Calculated properties

At the HSE06 level, InSr2 in P-62m shows a lowest ω_opt(Γ) (< 0 if imaginary) of 39.10 cm^-1.
At the r2SCAN+D3(BJ) level, C11H17NS3 in P1 (remark: doubtful) shows a mh* (harmonic average over directions) of 4.432 m_0.
At the HSE06 level, AlKSe2 in I-42d (under 4 GPa pressure) shows a computed Eg (direct) of 3.816 eV.
At the r²SCAN level, Sn3Se4 in C2/m (-1% (001) biaxial strain) shows an average volume per atom of 27.8 A^3/atom.